Calculated properties

| Formula | System | Functional | Quadrupolar coupling constant of ⁹¹Zr [MHz] | net spin within the atom's Voronoi cell [electrons] |
|---|---|---|---|---|
| monoclinic ZrO2 | nitrogen–nitrogen complex (N_O–N_O), charge +1, spin 1/2, on the O site with 3 Zr at a mean 2.09 Å and the O site with 3 Zr at a mean 2.09 Å, about C1 symmetry, nucleus: Zr with 6 O at 2.06 to 2.29 Å and 1 N at 2.21 Å, 2.21 Å from the atom with the most spin | DD-PBE0 on HSE06 geometries | 20.8 | 0.009 |